According to DFT-PBE, ThCr2Si2-type Ba-122 (remark: doubtful) has a density of electronic states g(E) within roughly 0.4 eV on either side of the Fermi level of 0.795 states/eV per atom.

At the DFT-PBEsol level, substitutional sulfur on the nitrogen site (site 2 of 2) in δ-molybdenum mononitride in P63mc (1 out of 16) (remark: doubtful: the average over energy may be far from the value at the Fermi level itself, and can even change the other way) shows a density of electronic states g(E) within roughly 0.4 eV on either side of the Fermi level of 0.431 states/eV per atom.

According to vdW-DF-cx, a neutral vacant beryllium site (site 1 of 2) in Be2Mn in P63/mmc (36-atom supercell) has a density of electronic states g(E) within roughly 0.4 eV on either side of the Fermi level of 0.629 states/eV per atom.

According to DFT-PBEsol, Si3CGe2 in Imm2 ((001) biaxial strain ε∥ = +1.6%, ordered-cell indexing) has a density of electronic states g(E) within roughly 0.4 eV on either side of the Fermi level of 0.093 states/eV per atom.